AuInTe2 (gold indium telluride) (Pbcn)
functional: LDA
calculated widest gap in the density of states around E_F: 0.967 eV
calculated gap between the highest occupied and lowest unoccupied levels: 0.967 eV

CdHg3Zn2S6 (cadmium mercury zinc sulfide) (P3m1), neutral antisite S on the Hg sublattice (S_Hg) (site 3 of 3), 36-atom supercell
functional: HSE06
calculated widest gap in the density of states around E_F: 1.065 eV
calculated gap between the highest occupied and lowest unoccupied levels: 1.065 eV

Cd2SnO4 (Pbam), Ge substituting for Cd, 12.5% Ge
functional: HSE03
calculated widest gap in the density of states around E_F: 1.228 eV
calculated gap between the highest occupied and lowest unoccupied levels: 1.228 eV

Rb2PbSnF6 (rubidium lead tin fluoride) (R3)
functional: r2SCAN
calculated widest gap in the density of states around E_F: 4.260 eV
calculated gap between the highest occupied and lowest unoccupied levels: 4.260 eV